Crystal & Space group & Case & Functional & Remark & Result \\
\hline
bare Cu(111) & - & bis(ethylcyclopentadienyl)ruthenium adsorbed on a full inhibitor layer of 2,2,6,6-tetramethyl-3,5-heptanedione (enol) (bound by Hthd → C11H19O2* + ½ H2; 1.3 per nm²), 1.48 nm² cell & transition-state theory on rev-vdW-DF2//r²SCAN+rVV10 & not checked against measurements; the inhibitors move aside, over an unknown barrier; with estimated vibrations & E$_a$(molecular desorption, 250 °C) in the Arrhenius rate law 0.54 eV; lg(k$_{des}$/s⁻¹), molecular desorption, T = 150 °C 11.7; lg(k$_{des}$/s⁻¹), molecular desorption, T = 250 °C 13.0 \\
gas-phase dissociation GeMe2(CF3) → GeMe(CF3) + CH3 & - & - & r²SCAN-D4//ωB97X-D3(BJ) & not checked against measurements & 0 K bond dissociation energy 2.06 eV \\
gaseous PCl2(OiPr) & - & name: dichloro(isopropoxy)phosphine & CCSD(T)//ωB97X-D3(BJ) & not checked against measurements & VIE 10.06 eV; adiabatic ionization energy 9.11 eV; adiabatic electron affinity 0.78 eV; vertical detachment energy of the anion 3.21 eV \\
conversion of surface-bound Zn(C2H5) and IrCl3 into surface-bound Zn(C2H5)Cl and IrCl2 on Ir(111) & - & - & optB88-vdW//rev-vdW-DF2 & the same calculation in rev-vdW-DF2 missed its lab check & E$_a$ relative to separately adsorbed reactants 0.62 eV \\
AlN & P6$_3$mc, no. 186 & He_i at the (11$\bar{2}$0) prismatic stacking fault (PSF), R = 1/2[1$\bar{1}$01], q = 0 & PBEsol on r²SCAN geometries & not checked against measurements & segregation energy at the lowest-energy site in the fault (negative = bound) -0.999 eV \\
amorphous In-Ga-O with In:Ga = 3:1 & - & O atom (bonded to 4 In; 3.32 Å from the defect) at interstitial H (charge +1; as a hydroxyl; nearest metals In at 2.5 Å, In at 2.6 Å, In at 2.8 Å, In at 2.9 Å and In at 2.9 Å) & r²SCAN & not checked against measurements; a learned potential made the glass; without the cell's charged background, about 0.2 eV higher per unit of positive charge; with the core hole its sign may differ & initial-state oxygen 1s core-electron binding energy minus its mean value in the film without defects -0.09 eV; initial-state oxygen 1s core-electron binding energy minus that of the same atom without the defect 0.13 eV \\
In$_2$O$_3$ in the amorphous phase & - & O atom (bonded to 3 In; 2.04 Å from the defect) at interstitial H (charge +1; as a hydroxyl; nearest metals In at 2.5 Å, In at 2.6 Å, In at 2.9 Å, In at 3.1 Å and In at 3.3 Å) & HSE06 on r²SCAN geometries & such values missed their lab check; a learned potential made the glass; the structure isn't a minimum in HSE06; the sign means little, as η is near 1 & ¹⁷O quadrupole coupling constant (C_Q) 4.98 MHz \\
interstitial carbon impurity at the 31° asymmetrical ($\bar{5}$ $\bar{3}$ 4)/($\bar{3}$ 2 1) boundary in CuAl$_2$ (θ phase) & - & stability rank 1 (of 95 sites, from the most stable down) by ML interatomic potential, 0.91 solute atoms per nm² of area & r²SCAN & - & minimum C-Al internuclear distance 1.97 Å; Voronoi volume of the C solute 10.2 Å3 \\
amorphous In-Ga-Zn oxide (In:Ga:Zn = 1:1:2) & - & O atom (bonded to 1 In and 2 Ga; 3.03 Å from the defect) at an O vacancy holding one H (charge -1; as H on metal; the missing O was bonded to 2 Ga and 1 Zn; nearest metals Ga at 1.6 Å, Zn at 2.0 Å, In at 3.0 Å, Zn at 3.2 Å and Zn at 3.4 Å) & LAK on r²SCAN geometries & such values missed their lab check; a learned potential made the glass; it may ionize in a larger cell; metals trap two of the electrons, and in HSE06 such forms are almost never as stable as charge +1; includes a lasting rearrangement of the glass & ¹⁷O quadrupole coupling constant (C_Q) 5.45 MHz \\
single-layer WSe$_2$ with an amorphous HfO$_2$ overlayer & - & mean line of the regular Se atoms inside the monolayer WSe2 in a stack & PBEsol ΔSCF on HSE06+D3(BJ) geometries & one small model of the interface & difference of the Se 3d binding energy from that of gaseous H2Se (the solid's counted from the valence band maximum of monolayer WSe2, and the gas's from the vacuum level) -8.11 eV \\
Pt(CH$_3$)$_2$(CO)$_2$* → Pt(CH$_3$)$_2$(CO)* + CO* over the Si-terminated (011) facet of PtSi (b < a < c) & - & - & rev-vdW-DF2 & this method missed its lab check; it probably has a faster way to split & barrier height from the adsorbed reactant to the transition state 0.52 eV; E$_a$,app (from the gas-phase reactant) -0.83 eV \\
an isolated pair of neutral He and Y atoms & - & lowest electronic state found, relative to the separate atoms & scalar-relativistic CCSD(T) & not checked against measurements & energy relative to the separated atoms at R = 3.5 Å 0.055 eV \\
non-crystalline In–Ga–Zn oxide with [In]:[Ga]:[Zn] = 3:1:2 & - & O atom (bonded to 2 In and 2 Zn; 3.57 Å from the defect) at interstitial H (charge -1; as H on metal; nearest metals Ga at 1.6 Å, Zn at 2.1 Å, In at 3.1 Å, Zn at 3.2 Å and In at 3.3 Å) & r²SCAN & such values missed their lab check; a learned potential made the glass; usually not the lowest form at this charge; includes a lasting rearrangement of the glass & ¹⁷O quadrupole coupling constant (C_Q) 2.64 MHz; η (EFG) 0.83 \\
clean Si(001)-2×1, calculated in a cell of four dimers & - & reaction BH3(g) → BH2* + H* (dissociative adsorption) at the two atoms of one dimer (bare Si and bare Si), 1.18 nm² cell & HSE06-D3(BJ)//r²SCAN+rVV10 & r2SCAN+rVV10 missed its lab check on barriers & activation energy with respect to the adsorbed reactant 0.08 eV; E$_{TS}$ relative to separated reactants -2.06 eV; reverse reaction barrier 0.02 eV \\
Mg at the coincidence interface of Cu(111) with cubic (3C) SiC(111) terminated by Si & - & A = 0.72 nm² per solute, coincidence lattice of 13:9 surface meshes, azimuthal rotation 13.9°, SiC strained by -1.4% and -1.4% & r²SCAN & not checked against measurements; an idealized interface, with no sites tried inside the SiC; the conductor would break within itself first & free-surface segregation energy of a solute from a substitutional site in bulk Cu to the Cu fracture surface (negative if bound) -0.59 eV \\
non-crystalline In–Ga–Zn oxide with [In]:[Ga]:[Zn] = 2:1:1 & - & O atom (neighbours In at 2.01 Å (which has 5 O), In at 2.12 Å (4 O), In at 2.15 Å (6 O); 3.02 Å from the defect) at an O vacancy (charge 0; the missing O was bonded to 3 In and 1 Ga; nearest metals In at 1.8 Å, Ga at 1.9 Å, In at 2.6 Å, In at 3.4 Å and In at 3.6 Å) & r²SCAN & such values missed their lab check; a learned potential made the glass & ¹⁷O quadrupole coupling constant (C_Q) 4.51 MHz; η (EFG) 0.41 \\
B$_2$H$_6$/monoclinic HfO$_2$($\bar{1}$11) adsorption system, bare surface & - & associative (non-dissociative) adsorption at 0.76 nm⁻² & r²SCAN+rVV10 & not checked against measurements; at best metastable, as a reacted form is lower in r2SCAN+rVV10 & adsorption energy (negative if bound) -0.61 eV \\
rutile TiO2 with 1 Ga for Ti and 1 P for Ti in 8 formula units & - & lowest arrangement found, stress-free, space group Cm, the ideal rutile cell's axes a ≤ b & r²SCAN+rVV10 & not checked against measurements; functionals give different space groups; the cell is polar, so this may be a frozen ferroelectric's response; undoped rutile TiO2 comes out much too soft; includes local shifts around the defects & point-charge polarization with formal ionic charges 16.4 μC/cm2 \\
tBuOH adsorbed on Ru(0001), with a full layer of H in fcc hollows & - & associative (non-dissociative) adsorption at 0.99 nm⁻² & r²SCAN+rVV10 & - & surface deformation energy 0.01 eV; deformation energy of the adsorbate 0.00 eV; interaction energy of the deformed adsorbate and surface -0.45 eV; nonlocal dispersion contribution to the adsorption energy -0.33 eV \\
non-crystalline In–Ga–Zn oxide with [In]:[Ga]:[Zn] = 1:3:6 & - & O atom (bonded to 1 Ga and 3 Zn at 1.93 to 2.05 Å), melt-quench model no. 3, without defects & LAK on r²SCAN geometries & such values missed their lab check; a learned potential made the glass & ¹⁷O quadrupole coupling constant (C_Q) 2.40 MHz \\
In-As scission by HOAc (aqueous, InAs modeled as the cluster In(OH)$_2$(H$_2$O)-AsH$_2$) & - & 3 additional explicit waters, etchant concentration 1 mol L⁻¹, via initial coordination of the entering ligand to the metal, not the lowest route located & PBE0-D3(BJ)/SMD//B3LYP-D4 & this method missed its lab check; the vibrations don't confirm a saddle; the metal has fewer neighbors than in many solids, so may react far more easily than its film; the metal may hold too few waters; ωB97M-V's barriers on metals are below measured ones & activation free energy at 25 °C (largest rise from the reactants or any earlier minimum) 91.9 kJ/mol \\
amorphous InGaZnO4 of low density (5.24 g/cm³) & - & O atom (neighbours Zn at 1.92 Å (which has 4 O), Ga at 1.92 Å (4 O), Ga at 1.94 Å (4 O), Zn at 2.40 Å (4 O); 2.75 Å from the defect) at an O vacancy holding one H (charge +1; as H on metal; the missing O was bonded to 2 In and 2 Zn; nearest metals In at 2.0 Å, Zn at 2.2 Å, In at 2.2 Å, Zn at 2.3 Å and Ga at 3.4 Å) & HSE06 ΔSCF on r²SCAN geometries & not checked against measurements; a learned potential made the glass; without the cell's charged background, about 0.2 eV higher per unit of positive charge & O 1s core-level binding energy shift relative to the O average in the defect-free film 0.75 eV \\
an O vacancy near the interface of amorphous HfO2 on amorphous InGa3Zn2O8 & - & 2.6 Å into the amorphous InGa3Zn2O8 from interface 2, at a site bonded to 1 Ga + 1 In + 1 Zn & HSE & one site in one model; one charge is only metastable; the glass itself may hold the carrier; not converged with the cell's size; a lower structure may be missing; this method missed its lab check & (+2/+1) charge transition level above the VBM of amorphous InGa$_3$Zn$_2$O$_8$ 3.59 eV; energy from the +2/+1 transition level up to the amorphous InGa$_3$Zn$_2$O$_8$ CBM -0.73 eV; (+2/+1) charge transition level above the VBM of amorphous HfO$_2$ 3.45 eV; energy from the +2/+1 transition level up to the amorphous HfO$_2$ CBM 2.11 eV; (+2/0) charge transition level above the VBM of amorphous InGa$_3$Zn$_2$O$_8$ 2.98 eV; energy from the +2/0 transition level up to the amorphous InGa$_3$Zn$_2$O$_8$ CBM -0.12 eV \\
gas-phase reaction FeCp2 + NH3 → FeCp(NH2) + CpH & - & - & transition-state theory on PBE0-D3(BJ) & not checked against measurements; the products need a change of spin; the barrier from the reactants' complex may be much higher & log10 of the pseudo-first-order rate constant in s⁻¹ at 100 Pa of co-reactant and 200 °C -19.3; log10 of the pseudo-first-order rate constant in s⁻¹ at 100 Pa of co-reactant and 300 °C -15.2; log10 of the pseudo-first-order rate constant in s⁻¹ at 100 Pa of co-reactant and 400 °C -12.3 \\
H/Ge(110) (H-capped everywhere but the reacting site) & - & band of the rock of GeH3 bonded to Ge (2 modes per cell) at the reacting site after the step GeH4(g) → GeH3* + H* (at two bonded surface atoms (bare Ge and bare Ge)), in-plane cell area of 1.4 nm² & r²SCAN+rVV10 & not checked against measurements; this method's intensities are noisy on Si and Ge, and weak ones by twofold or more; the product may have lower forms & infrared intensity I$_⊥$ (per cell, field perpendicular to the surface plane) 1.6 km/mol \\
gas-phase reaction HfCpCl3 + B(OH)(OSiH3)2 → Hf(OB(OSiH3)2)CpCl2 + HCl & - & second reactant: a molecular model of boron's hydroxyl; surface modeled: silica & ωB97M-V//ωB97X-D3(BJ) & not checked against measurements & heat of reaction ΔH at 298 K 9.3 kJ/mol; ΔG$_r$ at 1 bar and 100 °C 22.7 kJ/mol; ΔG$_r$ at 1 bar and 200 °C 27.3 kJ/mol; ΔG$_r$ at 1 bar and 300 °C 31.9 kJ/mol; ΔG$_r$ at 1 bar and 400 °C 36.6 kJ/mol \\
CCHCHCCHCC* fragmentation step giving CCHCHC* + CHCC* on an Mo(110) slab & - & - & RPBE//rev-vdW-DF2 & - & barrier height from the adsorbed reactant to the transition state 1.15 eV \\
amorphous In-Zn-O with In:Zn = 1:3 & - & Zn atom (bonded to 4 O; 2.99 Å from the defect) at an O vacancy (charge 0; the missing O was bonded to 2 In and 2 Zn; nearest metals Zn at 1.5 Å, In at 1.9 Å, In at 2.4 Å, Zn at 2.6 Å and Zn at 3.0 Å) & LAK on r²SCAN geometries & such values missed their lab check; a learned potential made the glass; it may ionize in a larger cell; includes a lasting rearrangement of the glass & ⁶⁷Zn quadrupole coupling constant (C_Q) -14.3 MHz \\
SiH$_2$Cl$_2$ adsorbed on amorphous SiO$_2$ with 2.1 OSiMe3 and 2.1 OH per nm² & - & associative (non-dissociative) adsorption at 0.69 nm⁻² & rev-vdW-DF2//r²SCAN+rVV10 & not checked against measurements; distant slab atoms move, so it may depend on the cell's size; one small patch, and a learned potential made the glass; the surface is metastable, as it has a lower form & adsorption energy (negative if bound) -0.42 eV \\
4H-SiC & - & Cl-on-C substitution, 4H polytype, charge +2, spin 1/2, on the hexagonal site of C, about Cs symmetry, nucleus: Si with 4 C at 1.87 to 1.90 Å, 3.15 Å from the atom with the most spin, mean of 2 alike & DD-PBE0 on HSE06 geometries & the isotropic part lacks core polarization & isotropic ²⁹Si hyperfine parameter A$_{iso}$ -21.5 MHz; anisotropic ²⁹Si hyperfine constant b (A∥ = a + 2b) -1.42 MHz \\
zinc at the coincidence-lattice interface of ruthenium (0001) with the nitrogen-terminated (111) face of TiN & - & substituting at the Ru site of greatest compression, areal density one solute per 1.01 nm², 16:13 cell matching, rotation angle 13.9°, TiN in-plane strains of 0.3% and 0.3% & r²SCAN & not checked against measurements; an idealized interface, with no sites tried inside the TiN & E$_{seg}$ relative to a substitutional site in bulk Ru (negative if bound) -0.65 eV \\
hydroxylated (001) surface of anatase TiO$_2$, carrying 4.7 terminal OH per nm², with 1.6 HCl per nm² adsorbed & - & surface area of 1.28 nm² per cell & HSE06//r²SCAN+rVV10 & - & change in the vacuum level from the unmodified surface, with potentials aligned deep in the slab -0.18 eV \\